First-principles data

Q: What does r2SCAN+rVV10 give for a surface Cu atom (bonded to 9 Cu, and to C of the adsorbate; 0.1 Å above the adsorbate-free surface's top heavy atom; one of 2 alike) beside intact adsorbed C2H2 on bare Cu(111) (coverage 1.14 per nm²)?
A: The shortest Cu–Cu bond length is 2.52 angstrom, the max. Cu-Cu bond distance is 2.56 angstrom and the Cu–C(ads) bond length is 2.02 angstrom.